We ran r2SCAN+rVV10 shifted to the HSE06 gap on TeSe (space group Fddd, no. 70) and found that its calculated absorption onset relative to the band gap is 0.22 eV, its direct absorption onset at α = 10 μm⁻¹ is 2.02 eV, its absorption coefficient at 589 nm from direct transitions is 12 per μm and its η_max of an ideal 0.5 μm thick solar cell (direct transitions only) is 26.1 %.

We ran r2SCAN on Mn4YCaGe4 (space group P4/mmm, no. 123) and found that its number of electrons in occupied 4p states per Ge atom is 3.5 and its band center ε_4p − E_F of occupied Ge states is -3.17 eV.

We ran r2SCAN+rVV10 on C14H12CoN4O2 (space group C2/c, no. 15) and found that its absolute value of eQV_zz/h at the oxygen nucleus is 5.95 MHz and its highest O NQR frequency is 1.78 MHz.

When BeAcCeN3 (space group P2_1/m, no. 11) is calculated with HSE06, the calculated band gap is 1.56 eV.

We ran HSE06 on C6H13O3PSe (space group Cc, no. 9) and found that its calculated band gap is 5.45 eV.

We ran r2SCAN shifted to the HSE06 gap + SOC on Bi2CdCaK2 (space group Ibam, no. 72) and found that its static refractive index n(0) is 3.20, its ε_inf is 10.2, its optical constant n at 589 nm is 3.18, its long-wavelength birefringence is 0.340, its birefringence (λ = 589 nm) is 0.058 and its direct absorption onset at α = 1 μm⁻¹ is 0.76 eV.

When PbCdRbCs (space group P2_1/m, no. 11) is calculated with r2SCAN, the elastic stiffness constant C46 is 2.6 GPa.

We ran r2SCAN on LaRh2Ga (space group Pmmn) and found that its ΔE_f is -0.79 eV/atom.

We ran r2SCAN+rVV10 on Sr4CeTh3P8 (space group R-3m) and found that its ΔE_f is -1.59 eV/atom.

When C4H2CsN3O4 (space group P2_1/c, no. 14) is calculated with r2SCAN+rVV10, the E above hull is 174 meV/atom, the cohesion energy is 5.19 eV/atom and the mass per unit volume is 2.83 g cm⁻³.

When GaY8Ge5 (space group I-4, no. 82) is calculated with r2SCAN, the ΔE_f is -0.93 eV/atom.

We ran r2SCAN on NiCoP (space group Pnma, no. 62) and found that its density of states at the Fermi level is 0.31 per eV per atom.

We ran r2SCAN on RhInSr2O5 (space group Cmc2_1, no. 36) and found that its nearest-neighbour bond length d(In–O) is 2.03 Å, its nearest-neighbour bond length d(Rh–O) is 2.07 Å and its nearest-neighbour bond length d(Sr–O) is 2.37 Å.

When MoZrSc2O8 (space group Cmmm, no. 65) is calculated with r2SCAN, the number of electrons in occupied 3d states per Sc atom is 1.1, the band center ε_3d − E_VBM of occupied Sc states is -2.77 eV, the number of electrons in occupied 4d states per Zr atom is 1.7, the band center ε_4d − E_VBM of occupied Zr states is -3.40 eV, the number of electrons in occupied 4d states per Mo atom is 3.3 and the band center ε_4d − E_VBM of occupied Mo states is -4.69 eV.

We ran r2SCAN on Ca5AgAu2 (space group I4/mcm) and found that its number of electrons in occupied 4d states per Ag atom is 9.9, its band center ε_4d − E_F of occupied Ag states is -4.79 eV, its number of electrons in occupied 5d states per Au atom is 9.8 and its band center ε_5d − E_F of occupied Au states is -4.97 eV.

When ilmenite-type ZnSiO3 (space group R-3, no. 148) is calculated with r2SCAN shifted to the HSE06 gap, the static refractive index n(0) is 1.82, the ε_inf is 3.29, the optical constant n at 589 nm is 1.83, the long-wavelength birefringence is 0.020, the birefringence (λ = 589 nm) is 0.022 and the Abbe no. is 71. In the lab, ZnSiO3 (amorphous) shows a refractive index of 1.65 (at 589 nm).

When quaternary Heusler MnCoNiSn (space group F-43m) is calculated with r2SCAN, the manganese site moment is 3.79 μ_B, the cobalt site moment is 1.59 μ_B and the nickel site moment is 0.65 μ_B.

When Rb2Ag3Cl5 (space group C2/m) is calculated with r2SCAN+rVV10, the number of electrons in occupied 4p states per Rb atom is 6.0, the band center ε_4p − E_VBM of occupied Rb states is -9.55 eV, the number of electrons in occupied 4d states per Ag atom is 9.9, the band center ε_4d − E_VBM of occupied Ag states is -2.19 eV, the number of electrons in occupied 3p states per Cl atom is 5.7 and the band center ε_3p − E_VBM of occupied Cl states is -2.46 eV.

When RuZr6O (space group P-1, no. 2) is calculated with r2SCAN, the absolute value of eQV_zz/h at the oxygen nucleus is 1.03 MHz and the highest O NQR frequency is 0.280 MHz.

We ran r2SCAN shifted to the HSE06 gap on Nd2MoO10Se2 (space group P-1, no. 2) and found that its index of refraction at 57° to the b-axis for a wavelength of 589 nm is 1.98, its index of refraction at 33° to the b-axis for a wavelength of 589 nm is 2.02 and its index of refraction at 589 nm for light polarized 41° from the c-axis is 2.04.

We ran r2SCAN on Al15Ir7Ti8 (space group Imm2, no. 44) and found that its elastic stiffness constant C44 is 115 GPa, its elastic stiffness constant C55 is 106 GPa and its elastic stiffness constant C66 is 84.4 GPa.

When Ag2Ga5Al4 (space group C2/m) is calculated with r2SCAN, the L* value is 95, the colour parameter a* is 0.00, the CIELAB yellow-blue coordinate b* is 0.00 and the chroma (C*_ab) is 0.00.

When GaPaBr6 (space group C2/m) is calculated with r2SCAN + SOC, the hole-band spin splitting is 0.00 meV, the valence-band spin-splitting coefficient α is 0.00 eV Å, the spin splitting of the conduction band is 0.00 meV and the conduction-band spin-splitting constant α is 0.00 eV Å.

When Ca2NiPd3Ge4 (space group P-4m2) is calculated with r2SCAN, the product of resistivity and electron mean free path along the least favourable axis is 36.3 ×10⁻¹⁶ Ω m².

We ran r2SCAN on RbZn3C4O12 (space group R32, no. 155) and found that its magnetic moment is 0.05 μB per atom.

We ran r2SCAN shifted to the HSE06 gap on Mg2Na2SbP (space group P4mm, no. 99) and found that its refractive index for 589 nm light polarised normal to the c axis is 3.10 and its refractive index along the c axis at 589 nm is 3.21.

When EuBiO5N (space group Cm, no. 8) is calculated with r2SCAN, the zz component of the Bi electric-field-gradient tensor in its principal axis system is -38.5 ×10²¹ V/m², the EFG asymmetry parameter η at the Bi site is 0.27, the absolute value of eQV_zz/h at the bismuth nucleus is 393 MHz and the highest Bi NQR frequency is 65.0 MHz.

We ran r2SCAN on PtV15 (space group Pm-3m, no. 221) and found that its average Bader volume per V atom is 12.7 Å³ and its average Bader volume per Pt atom is 22.5 Å³.

We ran r2SCAN on AlHf4As (space group I422, no. 97) and found that its product of resistivity and electron mean free path along the least favourable axis is 35.3 ×10⁻¹⁶ Ω m².

We ran r2SCAN on Zr8ZnN4 (space group I4/m, no. 87) and found that its absolute value of eQV_zz/h at the nitrogen nucleus is 0.267 MHz and its highest N NQR frequency is 0.229 MHz.

When Au4Sr2Ge3As (space group P-4m2, no. 115) is calculated with r2SCAN, the reflectivity for light of wavelength 450 nm is 44 %, the reflectivity for light of wavelength 550 nm is 47 %, the reflectivity for light of wavelength 633 nm is 55 % and the reflectivity for light of wavelength 650 nm is 55 %.

When Ga3Ag2Mg (space group Pmc2_1, no. 26) is calculated with r2SCAN, the number of electrons in occupied 4d states per Ag atom is 9.8, the band center ε_4d − E_F of occupied Ag states is -5.50 eV, the number of electrons in occupied 4s states per Ga atom is 1.4, the band center ε_4s − E_F of occupied Ga states is -6.03 eV, the number of electrons in occupied 4p states per Ga atom is 2.4 and the band center ε_4p − E_F of occupied Ga states is -3.67 eV.